Calculated properties

* Sc2Mn3Al (R-3m), neutral Mn vacancy, 24-atom cell: vdW-DF-C09 N(E) within ~0.4 eV of E_F 1.080 states/eV per atom
* cadmium zinc selenide CdZn2Se3, neutral missing Zn atom (VZn) in a sheet, 36 atoms/cell: DFT-PBEsol work function 6.04 eV
* L12 scandium trialuminide, neutral missing Al atom (VAl), 32-atom cell, Sc-rich growth conditions: DFT-r2SCAN formation energy 0.95 eV
* CSn3 (Pmmn): DFT-PBEsol formation enthalpy 0.59 eV per atom
* Fe-Ir-Rh compound Fe2IrRh6 (C2/m), (100) slab, 12.4 Å slab: optB88-vdW N(E) within ~0.2 eV of E_F 1.376 states/eV per atom, near-E_F spin polarization 12.40 %, maximum local spin moment 2.971 Bohr magnetons
* titanium hafnium niobium carbide TiHf5NbC7 (Cm): DFT-PBEsol N(E) within ~0.4 eV of E_F 0.205 states/eV per atom
* SmRbC2O6(001) surface (C2/c), 6.7 Å slab: PET-OMat-S (machine-learned potential) specific surface energy 0.28 J m-2
* iron aluminum fluoride FeAlF6 (P-31c), neutral Al-on-Fe antisite defect (AlFe), 48-atom supercell, referenced to the pure elements: DFT-r2SCAN formation energy -4.87 eV
* Ba2SrCaSe2S2 (P2/m): DFT-PBEsol (remark: doubtful) electron effective mass m* 0.41 mₑ
* Si7C2Ge5 (C2): GFN1-xTB (tight binding) G_Hill 53.84 GPa, Young's modulus (Voigt–Reuss–Hill average) 138.1 GPa, ν_VRH 0.282, H_V (empirical estimate) 8.130 GPa
* BaAuZnGa2 (I-4m2): PET-OMat-S (machine-learned potential) wavenumber of the lowest-lying optical phonon at the Brillouin zone centre (negative if imaginary) 26.64 cm-1
* Ag-In compound Ag8In (I4/mmm), (001) slab, 6.2 Å slab: DFT-HSE06 (remark: doubtful: it includes the strain energy of another functional's geometry) specific surface energy 0.83 J m-2